According to GGA-PBEsol, Al$_8$N$_2$P$_4$SbAs (space group Amm2) (-2.25% uniaxial strain along [001]) has a DOS within ~0.4 eV of E$_F$ of 0.073 states/eV per atom, a strain energy per atom of 1.934 meV atom⁻¹ and a σ (uniaxial, tension positive) of -1.408 GPa.